Computed values

[r2SCAN+rVV10] CoCp(CO)2 adsorbed on fluorinated wurtzite ZnO(10-10), with 11.9 F per nm², undissociated, 0.75 molecules/nm² (remark: the surface is metastable, as it has a lower form; a bond of the surface opens): shortest bond from adsorbate Co to surface Zn = 2.43 Å, largest change in Co-C bond length on adsorption = -0.031 Å, largest change in C-C bond length on adsorption = 0.024 Å